Simulation summary

We ran HSE06 on a neutral As vacancy in HfTiAsP [P63mc] (32-atom cell) and found that its density of states N(E) averaged over approximately E_F ± 0.4 eV is 0.327 states/eV per atom. When the neutral hafnium vacancy (V_Hf) in NbHf2C3 [I4/mmm, No. 139] (simulation box of 30 atoms) is calculated with r2SCAN, the density of states N(E) averaged over approximately E_F ± 0.4 eV is 0.221 states/eV per atom. We ran r2SCAN on EuPt4In [F-43m] and found that its density of states N(E) averaged over approximately E_F ± 0.4 eV is 1.399 states/eV per atom, its DOS spin polarization near E_F is 74.57 % and its maximum site-projected spin moment is 6.719 μ_B. When a neutral Sb vacancy in Li2PdSb [F-43m] (32-atom cell) is calculated with r2SCAN+SOC, the density of states N(E) averaged over approximately E_F ± 0.4 eV is 0.312 states/eV per atom.